Calculated properties

Q: What does r²SCAN linear response give for NaThCoH6 (space group F-43m)?
A: The magnon bandwidth from linear-response theory is 84 meV.

Task: estimate the r2SCAN meta-GGA result for MnLi2S3 (space group C2/m).
Answer: magnetization M 0.0 μB/atom

Task: estimate the r²SCAN+rVV10 result for ScO2H2Br (space group Cc).
Answer: formation energy from the elements -2.1 eV/atom

Task: estimate the G₀W₀@r²SCAN result for Au2HgS2 (space group P21) (start: r²SCAN).
Answer: lowest direct Eg^QP (G0W0 from r2SCAN) 2.04 eV and energy difference between the lowest direct and fundamental quasiparticle gaps (G₀W₀, r²SCAN starting point) 0.05 eV

Task: estimate the r²SCAN+U result for MnTl2Cl6 (space group I-4).
Answer: formation energy from the elements -1.1 eV/atom

Q: What does r²SCAN+U give for Rb4Ag2Ti3F20 (space group I-4m2)?
A: The maximum local magnetic moment is 0.36 μB, the saturation magnetisation μ_0M_s is 0.00 T and the energy by which FM order is favored over the best competing order is -40 meV per magnetic atom.

Q: What does r²SCAN+rVV10 give for TlAsO2 (space group Cc)?
A: The shear modulus is 11 GPa and the Young's modulus is 28 GPa.

Q: What does r2SCAN meta-GGA give for CsCl-type TlCa (space group Pm-3m)?
A: The formation energy from the elements is -0.5 eV/atom.
Experiment gives it a formation enthalpy of -0.846 eV/atom (CsCl type, 298 K).

Q: What does r2SCAN meta-GGA give for Mn3GeTe2 (space group R-3m)?
A: The volume is 22 A^3/atom.

Q: What does DFT (PBEsol) give for ReLa2O6 (space group P21/c) (remark: the magnetic order is undecided)?
A: The maximum local magnetic moment is 0.37 μB, the saturation magnetisation μ_0M_s is 0.09 T, the Fermi-level spin polarization magnitude is 96 % and the energy by which FM order is favored over the best competing order is 3 meV per magnetic atom.

Q: What does r²SCAN+rVV10 give for Pb2XeI2F2 (space group I4/mmm)?
A: The magnetization M is 0.0 μB/atom.

Q: What does r2SCAN meta-GGA give for Ti2ZnSe4 (space group Fd-3m)?
A: The maximum local magnetic moment is 0.85 μB and the Fermi-level spin polarization magnitude is 98 %.

Q: What does r²SCAN+rVV10 give for InPO4·H2O (space group P-1)?
A: The magnetization M is 0.0 μB/atom.

Task: estimate the HSE06 hybrid DFT result for SrLiAs (space group P213).
Answer: theoretical electronic band gap 1.8 eV

Task: estimate the r2SCAN meta-GGA result for MoRbF4 (space group Cmc21).
Answer: maximum local magnetic moment 1.59 μB, saturation magnetisation μ_0M_s 0.00 T and energy by which FM order is favored over the best competing order -58 meV per magnetic atom

Q: What does r2SCAN meta-GGA give for a (110)-oriented IrNiW surface (space group Imm2) (spin-unpolarized)?
A: The surface energy γ is 2.6 J m⁻².